Computed values

When cleavage through a sheet of interstitial H in the (111) plane of Rh (Fm-3m) (31.98 H per nm² or 2 per primitive cell of the plane, neutral cell, cut between atomic planes 2.19 Å apart) is calculated with r2SCAN+rVV10 on r2SCAN geometries (remark: not checked against measurements; the guests' form in the crystal is probably only metastable), the change in rigid work of separation per H atom relative to the pure crystal is -0.37 eV, the maximum traction under rigid separation (estimated at the r2SCAN peak-traction opening) is 24.0 GPa and the relative change in maximum cleavage stress with respect to the pristine crystal, estimated at the separation where the r²SCAN traction peaks is -34.9 %.